1. HfO2-TiO2-Al2O3 glass (molar ratio 42.6:39.1:18.3): DFT-r2SCAN (remark: a learned potential made the glass) zero-frequency dielectric constant 19.2
2. SiO2-BaO-Al2O3 glass (molar ratio 59.9:33.2:7): r2SCAN with HSE06's shift (remark: a learned potential made the glass) computed optical band gap Eg from the Tauc plot 5.92 eV, refractive index at a wavelength of 633 nm 1.614
3. HfO2-Sc2O3-Al2O3 glass (molar ratio 52.9:26.5:20.6): r2SCAN with HSE06's shift (remark: a learned potential made the glass) computed optical band gap Eg from the Tauc plot 5.66 eV, refractive index at a wavelength of 633 nm 1.989
4. Te84Si16 glass: r2SCAN with HSE06's shift (remark: a learned potential made the glass) refractive index at a wavelength of 1550 nm 4.137
5. SiO2-Na2O-P2O5-BaO glass (molar ratio 74.6:13.6:4.7:7.1): r2SCAN+rVV10 (remark: a learned potential made the glass) ρ 2.546 g/cm³, E-modulus 47.7 GPa, average number of nearest neighbors per cation 4.37, average nearest-neighbor bond length 1.932 angstrom, energy of formation from the elements -2.83 eV atom⁻¹
6. HfO2-ZrO2-SiO2 glass (20 mol% ZrO2 and 18 mol% SiO2, balance HfO2): DFT-r2SCAN (remark: a learned potential made the glass) zero-frequency dielectric constant 15.8
7. Se47.2Si20S19.3Ge13.5 glass: a learned potential ρ 3.000 g/cm³, number density 30.68 atoms/nm³, average coordination number 2.67
8. Nb2O5-TiO2-TeO2 glass (molar ratio 9.3:13.1:77.6): DFT-r2SCAN (remark: a learned potential made the glass) zero-frequency dielectric constant 23.4
9. Sc2O3-Ta2O5 glass (molar ratio 50:50): r2SCAN with HSE06's shift (remark: a learned potential made the glass) computed optical band gap Eg from the Tauc plot 4.90 eV, refractive index at a wavelength of 633 nm 2.142
10. Si0.7Sr0.24Al0.06O0.41N0.88 glass: r2SCAN+rVV10 (remark: a learned potential made the glass) ρ 3.318 g/cm³, E-modulus 131 GPa, average number of nearest neighbors per cation 4.68, average nearest-neighbor bond length 2.070 angstrom, energy of formation from the elements -1.78 eV atom⁻¹
11. SiO2-Y2O3-CaO glass (molar ratio 67.1:22:11): r2SCAN+rVV10 (remark: a learned potential made the glass) ρ 3.550 g/cm³, E-modulus 79.1 GPa, average number of nearest neighbors per cation 5.19, average nearest-neighbor bond length 2.038 angstrom, energy of formation from the elements -3.35 eV atom⁻¹
12. ZrO2-HfO2-La2O3-MgO glass (molar ratio 41.4:29.9:14.9:13.8): r2SCAN+rVV10 (remark: a learned potential made the glass) ρ 6.566 g/cm³, E-modulus 119 GPa, average number of nearest neighbors per cation 6.34, average nearest-neighbor bond length 2.216 angstrom, energy of formation from the elements -3.65 eV atom⁻¹